Calculated properties

ωB97X-D3(BJ) run on gaseous n-Si4H10, name: tetrasilane finished: charge on each SiH₃ unit by Hirshfeld partitioning = 0.00 e, charge on each SiH₂ unit by Hirshfeld partitioning = 0.00 e
ωB97X-D3(BJ) run on gaseous CH2(SiH3)2⁺, doublet, cation of: 1,3-disilapropane finished: charge on each SiH₃ unit by Hirshfeld partitioning = 0.44 e, net Hirshfeld charge on the CH₂ fragment = 0.12 e, sum of Hirshfeld atomic spin populations within each SiH₃ group = 0.23, Hirshfeld spin population on the CH₂ group = 0.54